Computed values

When V_O near the SiO$_2$/Si(111) interface (0.6 Å into the amorphous SiO2 from interface 1, at a site bonded to 2 Si) is calculated with HISS (remark: one site in one model; shallow levels aren't counted), the q for all E$_F$ within the Si band gap is 0.00 e.
When a Si dangling bond (backed by three Si) with added SH near the interface of Al2O3 on Si(001) (0.9 Å into the Si from interface 1, the upper (001) face of Si against Al2O3) is calculated with HSE06 hybrid DFT (remark: one site in one model; shallow levels aren't counted; a lower structure may be missing; the passivant also bonds to other atoms), the q for all E$_F$ within the Si band gap is 0.00 e.